Computed values

alpha-Al2O3 (R-3c), Hf on Al's site next to a vacancy of O, charge -1, spin 1, about C1 symmetry, nucleus: Al with 5 O at 1.83 to 2.07 Å, 2.65 Å from the atom with the most spin, mean of 2 alike
functional: DD-PBE0 on HSE06 geometries
remark: the ground state is unsure; the isotropic part lacks core polarization
²⁷Al isotropic hyperfine coupling constant: 150 MHz
²⁷Al anisotropic hyperfine constant b (A∥ = a + 2b): 8.61 MHz

tetragonal zirconium silicate (No. 141), complex of the O vacancy and Al substituting for Si, charge 0, spin 1/2, about Cs symmetry, nucleus: Al with 3 O at 1.71 to 1.72 Å, part of the defect and with the most spin
functional: HSE06
remark: the isotropic part lacks core polarization
²⁷Al isotropic hyperfine coupling constant: 289 MHz
²⁷Al anisotropic hyperfine constant b (A∥ = a + 2b): 25.1 MHz